Computed values

free-standing (111) slab of polar orthorhombic (Pca21) HfO2 with 4 cation layers, polar axis along c, 1×2 supercell, 1 O²⁻ transferred from the negative to the positive surface per 90 Å²
functional: r2SCAN+rVV10
remark: not checked against measurements
spacing between cation layers 1 and 2 (counted from the polarization's positive face): 2.920 Å
spacing between cation layers 2 and 3 (counted from the polarization's positive face): 2.936 Å
spacing between cation layers 3 and 4 (counted from the polarization's positive face): 2.936 Å